Computed values

Calculations on MnFrBr3 (P63/mmc, no. 194) with r2SCAN+U+rVV10 yield an in-plane (ab) hole effective mass of 3.2 mₑ and an effective mass of holes in the c direction of 24 mₑ. With HSE06, we obtain for InSiTe (R-3m, no. 166) a calculated minimum vertical gap between the valence and conduction bands of 0.91 eV, a calculated electronic band gap Eg with SOC included of 0.78 eV and a calculated Eg^dir (with SOC) of 0.78 eV. With r2SCAN+rVV10, we obtain for SnLi2K2Te4 (Fmm2, no. 42) a hull distance of 7 meV atom⁻¹, an energy of cohesion of 3.01 eV atom⁻¹, a ρ_calc of 4.26 g cm⁻³ and an E_form (SOC) of -0.940 eV atom⁻¹. With r2SCAN, we obtain for ZnPtZr2 (Amm2, no. 38) a volume per atom of 19.0 A^3/atom. Calculations on CdK3F6 (P21/c, no. 14) with r2SCAN yield an electron occupation of the 3p subshell per potassium atom of 6.0, a centre of gravity of the occupied K 3p states with respect to the Fermi energy of -10.11 eV, an electron occupation of the 4d subshell per cadmium atom of 9.7, a centre of gravity of the occupied Cd 4d states with respect to the Fermi energy of -5.69 eV, an electron occupation of the 2p subshell per fluorine atom of 5.7 and a centre of gravity of the occupied F 2p states with respect to the Fermi energy of -1.57 eV. With r2SCAN, we obtain for RuCuAl2 (Cmme) an unscreened plasma energy of the conduction electrons of 3.30 eV, an unscreened plasma energy (minimum over polarisation directions) of 3.08 eV, a ħω of the lowest plasmon of 19.18 eV, a solar absorptance αs (opaque) of 53 %, a T_vis of a 10 nm film of 30 % and a hyperbolic window width of 0.00 eV. Calculations on Pt2DyGe2 (P4/nmm, no. 129) with r2SCAN yield an electron occupation of the 5d subshell per dysprosium atom of 2.1, a centre of gravity of the occupied Dy 5d states with respect to the Fermi energy of -2.86 eV, an electron occupation of the 5d subshell per platinum atom of 9.0, a centre of gravity of the occupied Pt 5d states with respect to the Fermi energy of -4.19 eV, an electron occupation of the 4s subshell per germanium atom of 1.4 and a centre of gravity of the occupied Ge 4s states with respect to the Fermi energy of -9.63 eV. With r2SCAN+U, we obtain for Na5NiO5C (Pmm2, no. 25) a largest sphere-integrated spin magnetisation of 0.90 μ_B. With r2SCAN, we obtain for SrAu3Si (P4/nmm) a Fermi-level density of states of 0.42 per eV per atom. With r2SCAN, we obtain for Zn9Ir2Y3 (Immm, no. 71) a Fermi-level density of states of 0.58 per eV per atom. With r2SCAN, we obtain for Ti3S (I-4, no. 82) a formation enthalpy of -0.90 eV atom⁻¹. With r2SCAN+rVV10, we obtain for C8H13CdCl2N5O4 (P-1) a zz component of the Cd electric-field-gradient tensor in its principal axis system of 3.97 ×10²¹ V/m² and an electric field gradient asymmetry η at the cadmium nucleus of 0.42.